Calculated properties

Task: estimate the HSE06 hybrid DFT result for Be35C36MgN72 (space group I-42m).
Answer: computed band gap E_g 5.06 eV

Q: What does HSE06 hybrid DFT give for Cs2O7SrTa2 (space group I4/mmm)?
A: The computed band gap E_g is 3.57 eV.

Task: estimate the HSE06 hybrid DFT result for Pb31Se32Sn (space group Pm-3m).
Answer: computed band gap E_g 0.58 eV

Q: What does HSE06 hybrid DFT give for Ca3Mo2O7 (space group Cmc21)?
A: The computed band gap E_g is 1.62 eV.

Task: estimate the DFT (PBEsol) result for C6HfTa5 (space group C2/m).
Answer: computed band gap E_g 0.00 eV

In the lab, As2SeTe2 (amorphous) shows an optical gap of 0.83 eV (298 K, glass; edge at 15% transmission, 0.178 cm thick (absorption about 8 cm-1), optical transmission).
Q: What does G0W0 with spin-orbit coupling give for As2SeTe2 (space group R-3m)?
A: The computed band gap E_g is 0.53 eV.

Q: What does GW (G0W0 from r2SCAN) give for O7P2Pb2 (space group P-1) (start: r²SCAN)?
A: The computed band gap E_g is 5.98 eV.

Task: estimate the HSE06 hybrid DFT result for B2Cu2S3Se (space group C2).
Answer: computed band gap E_g 2.54 eV